Compound  Case  Theory  Remark  Net Mo growth per cycle (100 °C) [atoms/nm²]
thermal ALD cycle MoCl$_{5}$ / purge / H$_{2}$O / purge for Mo on Mo(111)  doses: 10 Pa for 2 s then 100 Pa for 10 s, with 5 s purges  a mean-field microkinetic model on rev-vdW-DF2 (worse than guessing on published processes)  this model missed its lab check; saturation is unsure, as dense layers rebuild the surface; no growth of Mo, with solid MoCl2 favoured; that may be false, as this functional puts deposition too far uphill  0.00